Calculated properties

## Si(100)-(2×1):H with one H per dimer atom, tricarbonyl(trimethylenemethane)ruthenium adsorbed, 1.18 nm² cell
transition-state theory on optB88-vdW//r2SCAN+rVV10 results
remark: not checked against measurements
log10 of the rate coefficient for molecular desorption in s⁻¹ at 150 °C: 12.1
log10 of the rate coefficient for molecular desorption in s⁻¹ at 250 °C: 13.0

## SiOCH model surface of methylated a-SiO2 (2.8 Si-CH3/nm², 1.4 OH/nm²), bis(2,4-dimethylpentadienyl)ruthenium adsorbed on a full inhibitor layer of acetic acid (bound by AcOH + OH* → C2H3O2* + H2O; 0.7 per nm²), 1.45 nm² cell
transition-state theory on HSE06-D3(BJ)//r2SCAN+rVV10 results
remark: not checked against measurements; one patch of a glass that a learned potential made; the slab may have a lower form; with estimated vibrations
log10 of the rate coefficient for molecular desorption in s⁻¹ at 150 °C: 11.6

## clean Ru(0001) surface, tetrakis(tert-butoxo)hafnium adsorbed on a full inhibitor layer of pyridine (bound by pyridine → pyridine*; 2.5 per nm²), less one molecule per cell,, 1.57 nm² cell
transition-state theory on rev-vdW-DF2//r2SCAN+rVV10 results
remark: not checked against measurements; with estimated vibrations
log10 of the rate coefficient for molecular desorption in s⁻¹ at 150 °C: 12.4

## pristine (100) surface of TiN, HfCl4 adsorbed on a full inhibitor layer of aniline (bound by aniline → C6H6N* + ½ H2; 4.5 per nm²), 1.78 nm² cell
transition-state theory on optB88-vdW//r2SCAN+rVV10 results
remark: not checked against measurements; with estimated vibrations
log10 of the rate coefficient for molecular desorption in s⁻¹ at 150 °C: 12.7

## amorphous Al2O3 with 7.2 OH per nm², bis(ethylbenzene)molybdenum adsorbed on a full inhibitor layer of ethanol (bound by EtOH + OH* → C2H5O* + H2O; 5.4 per nm²), 1.11 nm² cell
transition-state theory on rev-vdW-DF2//r2SCAN+rVV10 results
remark: not checked against measurements; crowded by its periodic images; one patch of a glass that a learned potential made; the slab has a lower form; with estimated vibrations
log10 of the rate coefficient for molecular desorption in s⁻¹ at 150 °C: 11.9

## bare Cu(111), MoO2Cl2 adsorbed on a full inhibitor layer of butylphosphonic acid (bound by BuPO3H2 → PC4H10O3* + ½ H2; 5.4 per nm²), less one molecule per cell,, 1.48 nm² cell
transition-state theory on optB88-vdW//r2SCAN+rVV10 results
remark: not checked against measurements; the reference layer relaxed to a lower form; with estimated vibrations
log10 of the rate coefficient for molecular desorption in s⁻¹ at 250 °C: 12.7